(001)-oriented Sc2Zr2N3 surface (C2/m), 10.9 Å film / r²SCAN+SOC (remark: doubtful: it includes the strain energy of another functional's geometry) / surface energy γ 2.1 J m⁻²
(100)-oriented MgHfZn surface (P4/nmm), 4.8 Å film / BEEF-vdW / surface energy γ 1.4 J m⁻²